First-principles data

Calculations on 1T-TiTe₂ with r2SCAN+D3(BJ) yield an electronic DOS in a window of about ±0.4 eV centered on the Fermi energy of 0.453 states/eV per atom.